## monoclinic HfO2 (No. 14), Mg_Hf center, charge -2, atom: Hf with 7 O at 2.00 to 2.30 Å, 3.2 Å from the defect
r2SCAN ΔSCF results
remark: such values missed their lab check, which had only other elements; the frozen core may make Hf's shifts 10 to 20% too large
Hf 4f core-level binding energy shift from the defect-free crystal: -0.58 eV
initial-state component of the hafnium 4f XPS chemical shift, referenced to the defect-free host: -0.58 eV
ΔEB(Hf 4f) due to final-state effects (vs. the pristine host): 0.00 eV

## monoclinic HfO2(010) between TiN(001) electrodes, Hf atom (bonded to 4 O at 1.94 to 2.08 Å and 1 F at 2.06 Å; bonded to the added F; 3.4 Å into the monoclinic HfO2(010) from the electrode's outer plane) at interstitial F (2.0 Å into the monoclinic HfO2(010) from the electrode's outer plane) in a stack
LAK ΔSCF on r2SCAN geometries results
remark: atoms' shifts narrowly missed their lab check; one small model of the interface; the stack has a lower, rebuilt form; includes a wider rearrangement of the stack; atoms move off their sites; without the defect, a final state screened by an electron from the metal, up to 1 eV under the poorly screened one; a final state screened by an electron from the metal, up to 1 eV under the poorly screened one; the frozen core made Hf's shifts 21% too large in test molecules
Hf 4f binding energy shift with respect to the same atom without the defect: 1.00 eV